Calculated properties

RPBE ΔSCF on r2SCAN+rVV10 geometries gives a Cl atom (in Cl4Mo; bonded to Mo, and to 3 Co of the surface) of reacted MoCl5 (split into Cl4Mo (on Co) and Cl (on Co)) on uncovered (0001) face of cobalt (coverage 1.19 per nm²) (remark: its lab check passed, but had no case like this; other products may be lower) a core-level Cl 2p3/2 binding energy (from the Fermi level, calibrated to one measured line) of 198.98 eV.
optB86b-vdW on r2SCAN geometries predicts that the point defect Ni(i) in trigonal tantalum heminitride [P-31m, no. 162] (remark: not checked against measurements) has a solution energy (against bulk Ni) of 3.09 eV.
r2SCAN meta-GGA gives a Zn atom (bonded to 4 O; 3.32 Å from the defect) at an O vacancy (charge 0; the missing O was bonded to 3 In; nearest metals In at 1.8 Å, In at 1.9 Å, In at 2.7 Å, Zn at 3.0 Å and Zn at 3.3 Å) in amorphous In-Zn oxide (In:Zn = 1:1) (remark: not checked against measurements; a learned potential made the glass; with the core hole its sign may differ) an initial-state Zn 1s binding-energy shift (relative to its element's mean in the defect-free film) of 0.28 eV and an initial-state Zn 1s binding-energy shift (relative to the same atom without the defect) of 0.04 eV.
a mean-field microkinetic model on optB88-vdW//rev-vdW-DF2 (worse than guessing on published processes) predicts that Ru deposition on an Ru(0001) substrate by thermal ALD with sequential exposures to Ru(PF3)5 and then O3 (doses: 10 Pa for 2 s then 100 Pa for 10 s, with 5 s purges) (remark: this model missed its lab check; self-limited growth) has a net Ru growth per cycle (400 °C) of 0.73 atoms/nm².
r2SCAN meta-GGA predicts that F on O's site in amorphous Ga-Zn oxide (Ga:Zn = 1:5) (at an O site originally bonded to Ga at 1.84 Å, Zn at 1.96 Å, Zn at 2.06 Å, Zn at 2.15 Å, Fermi level at the conduction band minimum, against ½F2 and ½O2) (remark: a learned potential made the glass; not checked against measurements; one site in one model) has a formation energy (charge +1) of -0.63 eV.
optB88-vdW//PBE0-D3(BJ) predicts that the gas-phase reaction Al(N(CH3)2)2(MeCp) → AlH(N(CH3)2)(MeCp) + CH3NCH2 (remark: not checked against measurements) has a reaction enthalpy at 298 K of 134.0 kJ/mol.
DFT-LDA predicts that Ga/Ta co-doped tetragonal Hf0.5Zr0.5O2 (P42/nmc) with 3.12% Ga and 3.12% Ta on the cation sites (stress-free, one quasi-random Hf15Zr15GaTaO64 cell) (remark: the same calculation in r2SCAN+rVV10 missed its lab check) has an energy relative to the polar Pca21 phase of 24.1 meV per formula unit.
harmonic transition-state theory on RPBE//rev-vdW-DF2 gives the reaction H2* + I* → HI* + H* on Si-terminated hexagonal MoSi2(10-11) (remark: the surface itself rearranges; DFT didn't follow the whole path) a log10 of the forward rate constant in s⁻¹ (200 °C, per site at unit coverages) of -2.7, a log10 of the forward rate constant in s⁻¹ (300 °C, per site at unit coverages) of -0.5 and a log10 of the forward rate constant in s⁻¹ (400 °C, per site at unit coverages) of 1.0.